Calculated properties

crystal; symmetry; theory; remark; mixing energy relative to CaF2 and ZnF2 in the Fm-3m structure [meV per atom]
tetragonal CaZnF4; P4/mmm, #123; PBE+D3(BJ); doubtful: it includes the strain energy of another functional's geometry; 33.76
cubic Ca3ZnF8; Pm-3m, #221; DFT (r2SCAN); doubtful: the cell and its end members may not have kept one structure; 29.45
cubic CaZn3F8; Pm-3m, #221; SevenNet-0 (machine-learned potential); doubtful: the cell and its end members may not have kept one structure; 29.95